We ran r2SCAN+rVV10 on Rb₂PdWS₄ (rubidium palladium tungsten sulfide) (space group #70) and found that its sulfur 3p band centre (filled states only, valence band top at zero) is -3.44 eV.
We ran r2SCAN+rVV10 on Tl₂NdSmSe₄ (thallium neodymium samarium selenide) (space group #10) and found that its selenium 4p band centre (filled states only, valence band top at zero) is -2.54 eV.
We ran r2SCAN+rVV10 on CsDyZnS₃ (cesium dysprosium zinc sulfide) (space group #63) and found that its sulfur 3p band centre (filled states only, valence band top at zero) is -1.70 eV.
When PuHCl6 (space group C2/c) is calculated with r2SCAN+rVV10, the chlorine 3p band centre (filled states only, valence band top at zero) is -1.57 eV.